DFT results

r²SCAN run on Sc3Ni3Ga in Cmcm finished: Im ε_inter at ħω = 0.5 eV = 85, Im ε_inter at ħω = 0.75 eV = 53, Im ε_inter at ħω = 1 eV = 38, Im ε_inter at ħω = 1.25 eV = 30, Im ε_inter at ħω = 1.5 eV = 22, Im ε_inter at ħω = 2 eV = 17
r²SCAN run on BaAg₄In₂Al in No. 166 finished: cell volume per atom = 23.5 Å^3/atom
r2SCAN+rVV10 run on C11H13NO in P21 finished: principal EFG component V_zz at the O site = -13.4 ×10²¹ V/m², EFG asymmetry (O) = 0.53, O NQCC (absolute value) = 8.31 MHz, position of the highest-frequency peak in the oxygen NQR spectrum = 2.37 MHz, principal EFG component V_zz at the N site = -6.14 ×10²¹ V/m², EFG asymmetry (N) = 0.30
r²SCAN run on BaCa₂AgF₈ in No. 2 finished: electron mass 2° off the [1−10] direction = 7.8 mₑ